We ran optB88-vdW//r2SCAN+rVV10 on the reaction RuCpEt(CO)2 → Ru(C5H5)(CO)2* + Et* (RuCpEt(CO)2 = dicarbonyl(cyclopentadienyl)(ethyl)ruthenium) on amorphous HfO₂ with 6.7 OH per 100 Å² of surface (1.19 nm² cell) (remark: not checked against measurements; one patch of a glass that a learned potential made) and found that its E(adsorbed products) − E(separated reactants) is 0.28 eV. We ran r2SCAN+rVV10 on a free-standing (110) film of 3 cation layers cut from rutile (P42/mnm) GeO2 (bare) (remark: this method missed its lab check) and found that its interlayer relaxation between cation layers 1 and 2 relative to the bulk (numbered from the surface, averaged over both faces) is 0.8 %. When gaseous RhOI2 (name: diiodooxorhodium) is calculated with r2SCAN-D4//ωB97X-D3(BJ) (remark: not checked against measurements), the vertical ionization potential is 8.82 eV, the adiabatic ionisation potential (AIP) for forming the rearranged cation is 9.81 eV and the adiabatic electron affinity (EA_a) is 3.21 eV. When a 2-atom Ir cluster on β-Si₃N₄(101̄0) with 4.5 NH₂ and 4.5 NH per nm² (unreacted with the surface) is calculated with HSE06+D3(BJ)//r2SCAN+rVV10 (remark: the same calculation in r2SCAN+rVV10 missed its lab check; may include a change of the surface itself; an atom lies within the surface; a lower flat form between the capping groups may have been missed; rests on an intact structure that is metastable against reacting with the surface), the energy of the heaped or upright form less the flat-lying form is 0.11 eV. When AlCl3 adsorbed on a full inhibitor layer of butanethiol (bound by BuSH → C4H9S* + ½ H2; 5.7 per nm²), less one molecule per cell, on bare Ru(0001) (1.57 nm² cell) is calculated with transition-state theory on r2SCAN+rVV10 (remark: not checked against measurements; with estimated vibrations), the activation energy for molecular desorption from the Arrhenius equation at 250 °C is 2.15 eV, the base-10 logarithm of the Arrhenius A factor for non-dissociative desorption in s⁻¹ at 250 °C is 17.1, the log10 of the first-order rate constant for molecular desorption in s⁻¹ at 150 °C is -8.6, the log10 of the first-order rate constant for molecular desorption in s⁻¹ at 250 °C is -3.7 and the log10 of the first-order rate constant for molecular desorption in s⁻¹ at 350 °C is -0.3. We ran r2SCAN ΔSCF on C on O's site next to interstitial H in beta-Ga2O3 (C2/m) (charge +3, on the O site with 3 Ga at 1.84 to 1.94 Å, atom: Ga with 3 O at 1.83 to 1.89 Å and 1 C at 2.00 Å, 2.0 Å from the defect) (remark: such values missed their lab check, which had only other elements) and found that its Ga 2p BE shift referenced to the same crystallographic site in the pristine host is 0.71 eV, its Ga 2p core-level binding energy shift relative to the average over Ga sites in the perfect crystal is 0.76 eV, its initial-state term of ΔEB(Ga 2p) (defective minus perfect crystal, same site) is 0.92 eV and its core-hole screening component of the gallium 2p XPS chemical shift vs. the same crystallographic site in the defect-free crystal is -0.21 eV. When a 5-layer stack of WSe2 in AbA BcB AbA BaB CbC stacking (sites lettered from the bottom, anions in capitals) is calculated with r2SCAN+rVV10 (remark: not checked against measurements), the difference in mean electrostatic potential at the atomic sites (layer 5 minus layer 4, counted from the bottom) is 39.6 mV and the charge transfer (CT) in electrons from lower layer 4 to upper layer 5 is -1.34 ×10¹² cm⁻². We ran harmonic transition-state theory on optB88-vdW//rev-vdW-DF2 on the reaction C2H2* → 2 CH* on N-terminated ε-TaN(10-11) (remark: the same calculation in rev-vdW-DF2 missed its lab check on barriers; a much lower path may exist) and found that its base-10 logarithm of the forward reaction rate constant in s⁻¹ at 200 °C is -10.7, its base-10 logarithm of the forward reaction rate constant in s⁻¹ at 300 °C is -6.5, its base-10 logarithm of the forward reaction rate constant in s⁻¹ at 400 °C is -3.5, its log10 kb (s⁻¹ per site, unit coverages) at 300 °C is -11.4 and its log10 of the reaction probability per incident gas molecule at 300 °C is 0.0. When the elementary step Mo(cyclo[C(CH₂)CHCHCHCHCH])(ads) → Mo(ads) + cyclo[C(CH₂)CHCHCHCHCH](ads) on the Mo(110) surface is calculated with RPBE//rev-vdW-DF2 (remark: this method puts whole depositions too far uphill), the energy of reaction with all species adsorbed separately is -0.16 eV. When an Al atom (bonded to 5 O at 1.81 to 1.97 Å; 2.1 Å from the defect's centre; 1.8 Å into the amorphous Al2O3 from the interface at the Ga face (0001) of Al0.25Ga0.75N) at an O vacancy (charge 0; 0.8 Å into the amorphous Al2O3 from the interface at the Ga face (0001) of Al0.25Ga0.75N) in a stack of Al2O3 on Al0.25Ga0.75N(0001) is calculated with PBEsol ΔSCF on HSE06 geometries (remark: atoms' shifts narrowly missed their lab check; one small model of the interface; the glass has partly ordered; the frozen core made Al's shifts 12% off in test molecules; includes this model's interface dipole), the Al 2p core-level shift relative to the mean binding energy inside defect-free Al₀.₂₅Ga₀.₇₅N is 0.94 eV, the initial-state term of the Al 2p XPS chemical shift, measured from the mean peak position within the Al₀.₂₅Ga₀.₇₅N layer of the defect-free model is 0.59 eV and the ΔEB(Al 2p), final-state component, referred to the average line inside the Al₀.₂₅Ga₀.₇₅N in the defect-free structure is 0.35 eV. When LiLuSn (P6₃mc, hexagonal) (r2SCAN structure) is calculated with HSE06 + Boltzmann transport with a constant relaxation time (remark: the same calculation in r2SCAN missed its lab check on Hall coefficients for a constant mean free path; this method found a gap on its coarse mesh, which may be false; a component's sign depends on the scattering that is assumed), the ordinary Hall coefficient R0 at 295 K in a weak field parallel to a (negative for electron-like carriers) is 8.64 ×10⁻¹⁰ m³/C, the initial slope dρ_H/dB of the ordinary Hall resistivity at 295 K for B ∥ c (negative if electron-like) is 18.3 ×10⁻¹⁰ m³/C and the direction-averaged ordinary low-field Hall coefficient RH at 295 K (negative for electrons) is 11.9 ×10⁻¹⁰ m³/C. We ran harmonic transition-state theory on rev-vdW-DF2 on the reaction MoBr₄* + SiH₃* → MoBr₃* + SiH₃Br* on the Si-terminated Mo₃Si(110) surface (remark: this method missed its lab check on barriers; only an estimate, as no saddle converged) and found that its log10 k_fwd (s⁻¹ per site, unit coverages) at 200 °C is 3.2, its log10 k_fwd (s⁻¹ per site, unit coverages) at 300 °C is 5.0, its log10 k_fwd (s⁻¹ per site, unit coverages) at 400 °C is 6.2 and its log10 kb (s⁻¹ per site, unit coverages) at 300 °C is 0.3. We ran scalar-relativistic Hartree-Fock on an isolated pair of neutral Tc and Ag atoms (lowest electronic state found, relative to the separate atoms) (remark: not checked against measurements) and found that its pair interaction energy at an interatomic distance of 2.4 Å is 0.357 eV. When a Zn atom (bonded to 4 O; 3.53 Å from the defect) at an O vacancy holding two H (charge +2; as one H on metal and a hydroxyl; the missing O was bonded to 2 In and 1 Zn; nearest metals Zn at 1.9 Å, In at 2.0 Å, In at 2.3 Å, In at 3.2 Å and In at 3.4 Å) in amorphous indium zinc oxide with an atomic In:Zn ratio of 1:1 is calculated with r2SCAN (remark: such values missed their lab check; a learned potential made the glass), the ⁶⁷Zn quadrupolar coupling constant C_Q is -30.3 MHz and the η (EFG) is 0.31. When gaseous RhCp(PMe3) (name: (cyclopentadienyl)(trimethylphosphine)rhodium) is calculated with PBE0-D3(BJ)//ωB97X-D3(BJ) (remark: not checked against measurements; a ground state's spin is unsure), the vertical ionization potential is 5.95 eV, the AIE is 5.62 eV, the vertical EA is 0.32 eV and the adiabatic electron affinity (EA_a) is 0.65 eV. When the gas-phase reaction CH2CHCHCCCH2 → CH2CCCHCCH + H2 is calculated with rev-vdW-DF2//PBE0-D3(BJ) (remark: not checked against measurements), the enthalpy of reaction at 298 K is 183.2 kJ mol⁻¹. We ran r2SCAN+rVV10 on C on S's site beside C on S's site in the same plane in free-standing monolayer 2H-MoS2 (remark: such values missed their lab check) and found that its charge-state transition level (−/2−) referenced to the VBM is 2.34 eV, its charge-state transition level (−/2−) under the CBM is -0.58 eV and its absolute (-1/-2) transition level (vacuum level = 0) is -3.82 eV. When Ga-doped polar orthorhombic ZrO₂ (Pca2₁) with Ga on 6.25% of cation sites and charge-compensating vacancies on 1.56% of O sites ((111) film at +3% biaxial strain, one quasi-random Zr30Ga2O63 cell, single domain, axis 1 the long one and 3 along the polarization as counted from fluorite) is calculated with r2SCAN+rVV10 (remark: not checked against measurements; the polar phase is strongly distorted), the substrate-clamped piezoelectric constant d33,f in the out-of-plane direction is 2.08 pm/V. When the reaction Si(OH)(CH₃)₂(OSiH₃) + H₃PO₄ → Si(OH)(CH₃)₂(OP(O)(OH)₂) + SiH₃(OH) in aqueous solution (undissociated molecules at 1 mol/L in pure water, no explicit solvent) is calculated with LC-ωPBE-D3(BJ)/SMD//B3LYP-D4 (remark: checked against only a few measurements), the Gibbs free energy of reaction at 25 °C is 3.9 kJ mol⁻¹. When a free-standing 1.95 nm thick (001) film of molybdenum disilicide (I4/mmm, tetragonal) (15 atomic layers, both faces Si-terminated and cut 1.29 Å above the next Mo layer, 300 K, current along [010]) is calculated with r2SCAN (remark: not checked against measurements), the ballistic Landauer conductance per width is 4.91 G₀/nm, the G_ballistic/A is 0.195 ×10¹⁵ S/m², the ballistic conductance per area normalized to the bulk value is 1.80 and the electrical conductivity normalized to the bulk value for the same constant relaxation time is 1.64. We ran HISS on the O-site F dopant in amorphous InGaZnO (In/Ga/Zn = 3/2/1) (at an O site originally bonded to Zn at 2.01 Å, In at 2.04 Å, In at 2.10 Å) (remark: a learned potential made the glass; not checked against measurements; one site in one model) and found that its reaction energy for filling the oxygen vacancy with ½F₂ (charge state 0 → +1, Fermi level at the CBM, negative if favorable) is -4.23 eV and its reaction energy for filling the oxygen vacancy with ½F₂ (charge state +2 → +1, Fermi level at the CBM, negative if favorable) is -4.69 eV. We ran DD-RSH-CAM on Sb on As's site in zinc-blende GaAs (F-43m) and found that its only thermodynamically stable charge state is 0.00 e. We ran HSE06 on r2SCAN geometries on a Zn atom (bonded to 4 O; 3.20 Å from the defect) at an O vacancy (charge +2; the missing O was bonded to 1 In, 1 Ga and 1 Zn; nearest metals Zn at 1.7 Å, In at 2.1 Å, Ga at 2.9 Å, Zn at 3.2 Å and Zn at 3.5 Å) in amorphous InGaZnO₄ generated with a cooling rate of 270 K/ps (remark: such values missed their lab check; a learned potential made the glass; includes a lasting rearrangement of the glass) and found that its ⁶⁷Zn quadrupolar coupling constant C_Q is -26.4 MHz. When wurtzite Al0.75Sc0.25N with Y on 16.7% of the cation sites ((0001) film at +1% biaxial strain, one quasi-random Al28Sc12Y8N48 cell, uniform polarization reversal through the layered hexagonal structure) is calculated with LDA, the spontaneous polarisation along c, taken as half the switched charge is 89.5 μC/cm². When a Ga atom (bonded to 5 O; 3.38 Å from the defect) at interstitial H (charge -1; as a hydroxyl; nearest metals Ga at 2.4 Å, In at 2.6 Å, In at 2.7 Å, In at 3.2 Å and In at 3.2 Å) in amorphous phase of In-Ga-Zn-O with 2:2:1 cation stoichiometry is calculated with r2SCAN (remark: such values missed their lab check; a learned potential made the glass; metals trap two of the electrons, and in HSE06 such forms are almost never as stable as charge +1; includes a lasting rearrangement of the glass), the C_Q (e²qQ/h) of ⁷¹Ga is -11.6 MHz and the η (EFG) is 0.82. When one Ni atom on free-standing pristine monolayer h-BN, at 2% biaxial tension is calculated with HSE06+rVV10 on r2SCAN+rVV10 geometries (remark: not checked against measurements), the permeation barrier across the sheet, referenced to the landing site is 5.22 eV. When an O atom (bonded to 3 Hf at 1.99 to 2.32 Å; 3.3 Å from the defect's centre; 3.0 Å into the amorphous HfO2 from the interface) at an O vacancy (charge +2; 4.2 Å into the amorphous HfO2 from the interface) in a stack of HfO₂ on (001) silicon is calculated with HSE06 ΔSCF (remark: atoms' shifts narrowly missed their lab check; one small model of the interface; includes a wider rearrangement of the stack; atoms move off their sites; the defect has rebonded away from its first site; not converged with the cell's size), the O 1s binding energy shift with respect to the same atom without the defect is 1.19 eV. We ran ωB97M-V//ωB97X-D3(BJ) on the gas-phase dissociative ionization e⁻ + Si(allyl)F3 → Si(allyl)F2 + F⁺ + 2 e⁻ (remark: not checked against measurements) and found that its thermochemical onset at 0 K is 24.16 eV. When the aqueous cleavage of the Si-F bond of Si(SiH3)3-F (a cluster model of silicon after a halogen's etch) by water (helped by NH4⁺) (3 further explicit waters, etchant at 1 mol/L, an alternative to the lowest path found, associative path) is calculated with LC-ωPBE-D3(BJ)/SMD//B3LYP-D4 (remark: this method missed its lab check), the maximum Gibbs energy rise from the reactants or any minimum to a later transition state at 25 °C is 76.4 kJ mol⁻¹. When the gas-phase ion-pair formation e⁻ + Ni(vtms)(CO)2 → Ni(vtms)(CO)⁻ + CO⁺ + e⁻ (vtms: vinyltrimethylsilane) is calculated with PBE0-D3(BJ)//ωB97X-D3(BJ) (remark: not checked against measurements; the double hybrid and the other functionals disagree), the thermochemical onset at 0 K is 14.88 eV. We ran scalar-relativistic MP2 on an isolated pair of neutral Be and S atoms (lowest electronic state found, head-on collision, by centre-of-mass energy) (remark: not checked against measurements) and found that its classical turning point at 1000 eV is 0.2572 Å and its classical turning point at 3000 eV is 0.1374 Å. We ran B2GP-PLYP-D3(BJ)//ωB97X-D3(BJ) on gaseous RhCl2(OH) (name: dichloro(hydroxo)rhodium) (remark: not checked against measurements; a ground state's spin is unsure) and found that its AIE is 9.59 eV and its adiabatic electron affinity (EA_a) is 3.43 eV.